GaMgPt2 (#123) | PET-OMat-S (machine-learned potential) | mean atomic volume: 15.4 Å3/atom
AlAsSe3 (C2/m) | r2SCAN+D3(BJ) | mean atomic volume: 26.4 Å3/atom
LaPdHgGa2 (F222) | HSE06 | mean atomic volume: 21.1 Å3/atom
AgVZr (#129) | r2SCAN | mean atomic volume: 17.8 Å3/atom